{"formula": "Ta2Ru5Si", "sg": "Pbam", "xc": "DFT (r2SCAN)", "density of states at the Fermi energy including spin-orbit interaction [per eV per atom]": 0.52, "cohesive energy including spin-orbit coupling [eV/atom]": 6.78}
{"formula": "K3EuSi2O7", "sg": "P63/mmc", "case": "151Eu Mössbauer spectrum", "xc": "DFT (r2SCAN)", "isomer shift at Eu nuclei (EuF₃ standard) [mm/s]": 2.3}
{"formula": "CsScPuBr6", "sg": "C2", "xc": "r2SCAN+rVV10", "electron DOS effective mass [m_e]": 8.2, "effective density of states at the conduction band edge at 300 K [cm⁻³]": 5.9e+20, "energy difference from the first conduction band to the next with the same spin [eV]": 0.00, "absolute energy difference between the majority- and minority-spin conduction band edges [eV]": 0.45, "m*_DOS,h [m_e]": 10, "effective density of states at the valence band edge at 300 K [cm⁻³]": 8e+20}
{"formula": "Ce₂(CN₂)N₂", "sg": "#164", "xc": "DFT (r2SCAN)", "electron eff. mass (ab plane) [m_e]": 48}
{"formula": "Sc2Zn3Sn3", "sg": "Pmmm", "xc": "DFT (r2SCAN)", "mean Bader charge on scandium atoms [e]": 1.41, "mean Bader charge on zinc atoms [e]": -0.29, "mean Bader charge on tin atoms [e]": -0.65}
{"formula": "CoNi2P", "sg": "Pnma", "xc": "DFT (r2SCAN)", "magnetic moment on the cobalt atom [μ_B]": 1.54, "magnetic moment on the nickel atom [μ_B]": 0.14}
{"formula": "CuInSe2", "sg": "I-42m", "xc": "r2SCAN+rVV10", "formation energy per atom [eV/atom]": -0.44, "lab value": "CuInSe2 (I-42d): formation enthalpy -200 kJ/mol"}
{"formula": "HfVAl", "sg": "#38", "xc": "DFT (r2SCAN)", "mean Bader charge on hafnium atoms [e]": 1.00, "mean Bader charge on vanadium atoms [e]": -0.33, "mean Bader charge on aluminum atoms [e]": -0.67}
{"formula": "Y₂CoGe₃", "sg": "#25", "xc": "DFT (r2SCAN)", "density of electronic states at ε_F [per eV per atom]": 0.34}
{"formula": "NaCe₅Te₈", "sg": "#82", "xc": "r2SCAN+rVV10", "average electron effective mass [m_e]": 39.00}
{"formula": "FeCoNi₂", "sg": "#123", "xc": "DFT (r2SCAN)", "remark": "metallic, and in good metals electrons carry most of the heat", "K/G": 2.40, "longitudinal acoustic velocity [km/s]": 6.07, "shear sound velocity [km/s]": 3.14, "Debye-averaged speed of sound [km/s]": 3.52, "θ_Debye [K]": 473, "theoretical minimum κ_L [W/(m K)]": 1.4}
{"formula": "ordered Ba₀.₇₅Sr₀.₂₅", "sg": "#123", "xc": "DFT (r2SCAN)", "interband contribution to ε_2 at 0.5 eV": 39, "interband contribution to ε_2 at 0.75 eV": 26, "interband contribution to ε_2 at 1 eV": 21, "interband contribution to ε_2 at 1.25 eV": 15, "interband contribution to ε_2 at 1.5 eV": 12, "interband contribution to ε_2 at 2 eV": 6.8}
{"formula": "Y₂ScAg₃", "sg": "#123", "xc": "DFT (r2SCAN)", "formation energy per atom [eV/atom]": -0.29}
{"formula": "Li₂PbSiSeS₃", "sg": "#8", "xc": "r2SCAN shifted to the HSE06 gap + SOC", "calculated absorption onset relative to the band gap [eV]": 0.10, "direct absorption onset at α = 10 μm⁻¹ [eV]": 2.55, "optical absorption coefficient for vertical transitions at a wavelength of 589 nm [per μm]": 3.8, "photovoltaic efficiency limit of a 0.5 μm film from direct optical transitions [%]": 20.6}
{"formula": "Rh2GeSb", "sg": "P21/m", "xc": "DFT (r2SCAN)", "product of resistivity and electron mean free path along the least favourable axis [×10⁻¹⁶ Ω m²]": 58.7}
{"formula": "Ir2HfAl", "sg": "P4/mmm", "case": "193Ir Mössbauer spectrum", "xc": "DFT (r2SCAN)", "δ(Ir) relative to metallic Ir [mm/s]": 0.49}
{"formula": "NbOF3", "sg": "P-1", "xc": "r2SCAN+rVV10", "average Bader volume per Nb atom [Å³]": 9.1, "average Bader volume per O atom [Å³]": 16.3, "average Bader volume per F atom [Å³]": 15.4}
{"formula": "In₂Ga₃Bi", "sg": "#12", "xc": "DFT (r2SCAN)", "calculated bandgap energy [eV]": 0.00}
{"formula": "Rb₃Ac₂PuSe₆", "sg": "#12", "xc": "r2SCAN+rVV10", "spacing between the uppermost valence band and the next one of like spin [eV]": 0.11, "energy separation between the spin-up and spin-down valence-band maxima [eV]": 1.07}
{"formula": "Ca₂Ni₄Ga₃Si", "sg": "#115", "xc": "DFT (r2SCAN)", "density of electronic states at ε_F [per eV per atom]": 0.54}
{"formula": "C₁₂H₁₈Cl₄N₄Zn", "sg": "#2", "xc": "r2SCAN+rVV10", "V/N [Å3/atom]": 11.0}
{"formula": "Cu₂HgSnSe₂S₂", "sg": "#42", "xc": "DFT (r2SCAN)", "K/G": 2.87, "longitudinal acoustic velocity [km/s]": 3.96, "shear sound velocity [km/s]": 1.93, "Debye-averaged speed of sound [km/s]": 2.17, "θ_Debye [K]": 227, "theoretical minimum κ_L [W/(m K)]": 0.54}
{"formula": "MoNiB", "sg": "#62", "xc": "DFT (r2SCAN)", "density of electronic states at ε_F [per eV per atom]": 0.59}
{"formula": "YCoSn₂", "sg": "#63", "xc": "DFT (r2SCAN)", "shortest Co–Sn distance [Å]": 2.66, "shortest Y–Co distance [Å]": 2.97}